First-principles data

zircon-type hafnium(IV) silicate (under biaxial strain of -1.5% in the (001) plane) was studied in HSE, where its calculated minimum direct band gap equals 7.757 eV.
Within HSE, AuBaO2 (P63/mmc, hexagonal) (+3.38% shear deformation between [0001] and [11-20]) (remark: doubtful: the cell isn't fully relaxed; without LO-TO splitting) is found to have a highest phonon wavenumber at q = 0 (without LO–TO splitting) of 770 cm-1.
NbSbO5 (P4/n) was studied in GGA-PBEsol, where its E_form equals -1.88 eV atom⁻¹.
Within LMBJ, ScSr2O3Cl (P4/nmm, tetragonal) is found to have a calculated minimum direct band gap of 5.698 eV.
Within DFT-LDA, AuScBa2O4 (P4/mmm, tetragonal) is found to have a B0 of 107 GPa.
ordered In0.5Al0.5P0.5As0.5 (Pmm2, orthorhombic) (under biaxial strain of -1.2% in the (010) plane) was studied in WC, where its calculated bandgap energy equals 0.96 eV.
Ni4LaSi (Cmmm, orthorhombic) was studied in HSE, where its E_form equals -0.52 eV atom⁻¹.
CoLuPO (P4/nmm, tetragonal) was studied in r2SCAN+SOC, where its density of states within about 0.2 eV of the Fermi energy equals 0.216 states/eV per atom, its maximum local spin moment equals 0.533 Bohr magnetons and its maximum absolute site-resolved orbital moment m_orb equals 0.008 Bohr magnetons.
Cu2RuW (I4/mmm, tetragonal) was studied in r²SCAN, where its calculated bandgap energy equals 0.00 eV.
Within r²SCAN, Co2MoTi3 (Fmm2, orthorhombic) is found to have an E_form of -0.15 eV atom⁻¹.
In3AlAs3Sb (Pmm2) was studied in DFT-LDA, where its lowest Γ-point phonon frequency excluding acoustic modes (imaginary reported as negative) equals 40.49 cm-1.
When unstrained GaAs0.5Sb0.5 (alloy, F-43m) is measured, the band gap is 0.81 eV. Within HSE, Ga2AsSb (P3m1) (-1.2% uniaxial strain along [11-20]) is found to have a calculated bandgap energy of 0.17 eV.
BaTa2O6 (C2/m) was studied in r2SCAN+D3(BJ)-ATM, where its E_form equals -3.23 eV atom⁻¹.
Within GGA-PBEsol, Pd2Ta3 (I4/mmm, tetragonal) (remark: without LO-TO splitting) is found to have a highest phonon wavenumber at q = 0 (without LO–TO splitting) of 187 cm-1.
Within MACE-MPA-0 (machine-learned potential), SrCs2Se2O8 (R-3m, rhombohedral) is found to have a V/N of 19.0 A^3/atom.
Tl3YAc2Te6 (C2/m, monoclinic) (under biaxial strain of +2% in the (010) plane) was studied in MACE-MPA-0 (machine-learned potential), where its V/N equals 40.1 A^3/atom.